Compound & Case & Functional & Remark & Result \\
\hline
Br-transfer step from adsorbed BBr2 to the Mo(111) surface, BBr2* → BBr* + Br* & - & harmonic transition-state theory on optB88-vdW//rev-vdW-DF2 & the same calculation in rev-vdW-DF2 missed its lab check on barriers; no saddle was found on the path; a reactant or product has no intact minimum; further bonds break past the saddle & log10(k1/s⁻¹), forward step, T = 200 °C 13.0; log10(k1/s⁻¹), forward step, T = 300 °C 13.1; log10(k1/s⁻¹), forward step, T = 400 °C 13.1 \\
pyridine adsorbed on Pt(111), with a quarter layer of O in fcc hollows (2×2) & coverage 0.94 per nm², reacted: split into C5H4N (on O and Pt) and H (on Pt), 1 C-H bond opened & vdW-DF2 & not checked against measurements; other products may be lower & energy of reactive adsorption from the gas phase, negative for exothermic adsorption -1.28 eV \\
BH2OCH(CH2N(CH3)2)(CH3)* → BHOCH(CH2N(CH3)2)(CH3)* + H* on the Ni(111) surface & - & rev-vdW-DF2 & this method missed its lab check; a lower, chelated state may have been missed & ETS − EIS, with the adsorbed reactant as initial state 0.01 eV \\
the aqueous cleavage of the Sc-N bond of ScF2(H2O)-NHSc(OH)2(H2O) (a cluster model of ScN) by HF with H3O⁺ & 3 further explicit waters, etchant at 1 mol/L, its parts already together, a path on which the metal first binds the new group & ωB97M-V/C-PCM//B3LYP-D4 & this method missed its lab check; the change with temperature is unreliable; the metal has fewer neighbors than in many solids, so may react far more easily than its film; the metal may hold too few waters; ωB97M-V's barriers on metals are below measured ones; forms with a further bridge, which can be much lower, were left out & log10 of the Eyring rate constant per bond (s⁻¹) at 80 °C and 1 M preassociated etchant 4.1 \\
monoclinic (P21/c) ZrO2 with Eu on 12.5% of the cation sites and compensating vacancies on 3.12% of the O sites & stress-free, one quasi-random Zr28Eu4O62 cell & HSE06 on r2SCAN+rVV10 geometries & not checked against measurements; a more distorted form of the stress-free polar phase is lower; 4f levels left out & shift of the highest occupied level from its position in the polar Pca2_1 phase, using anion alignment -0.05 eV; ΔEC relative to the polar Pca21 phase (aligned at the anions) 0.02 eV \\
w-aluminum nitride & Ti–Sc defect pair (Ti_Al–Sc_Al), charge 0, spin 1/2, about Cs symmetry, nucleus: Al with 4 N at 1.88 to 1.91 Å, 3.02 Å from the atom with the most spin & r2SCAN on HSE06 geometries & the isotropic part lacks core polarization & ²⁷Al Fermi contact coupling A_iso 29.6 MHz; ²⁷Al dipolar hyperfine coupling b (A∥ = a_iso + 2b) 1.18 MHz \\
step from cyclo[CH2CHCHCHCHCHCHCH]* and O* (initial state) to cyclo[CCHCH2CHCHCHCHCH]* and OH* (final state) on the Rh(100) facet & - & optB88-vdW//rev-vdW-DF2 & the same calculation in rev-vdW-DF2 missed its lab check & barrier height from the separately adsorbed reactants 1.09 eV \\
clean AlSb(110) & reaction H2O(g) → OH* + H* (dissociative adsorption; OH goes to the Al atom and H to the Sb atom) at two bonded surface atoms (bare Al and bare Sb), 1.61 nm² cell & r2SCAN+rVV10 & this method missed its lab check on barriers & forward reaction barrier from the adsorbed state 1.12 eV; ETS − E(separated reactants) -0.13 eV; reverse barrier 0.83 eV \\